Computed values

Formula  Space group  System  Method  Remark  Result
quartz (SiO2)  P3221  gallium-nitrogen pair (Ga(Si)–N(O)), charge -1, spin 1/2, about C1 symmetry, nucleus: O with 1 Si at 1.58 Å and 1 Ga at 1.81 Å, 2.98 Å from the atom with the most spin  DD-PBE0 on HSE06 geometries  -  a_iso(¹⁷O) -0.69 MHz; ¹⁷O axial hyperfine parameter b with A∥ = a + 2b -1.12 MHz; e²qQ/h for ¹⁷O -4.43 MHz; integrated spin magnetization in the atom's Voronoi volume 0.004 electrons
bare Mo(110)  -  reaction [C6H5N]H* + MoO2Cl2 → [C6H5N]MoO2Cl* + HCl at a full inhibitor layer of aniline (bound by aniline → C6H6N* + ½ H2; 2.6 per nm²), 1.54 nm² cell  r2SCAN+rVV10  not checked against measurements  transition-state energy relative to the separated reactants 0.45 eV; reaction energy from the separated reactants to the adsorbed products -0.53 eV; net reaction energy with reactants and products at infinite separation 0.08 eV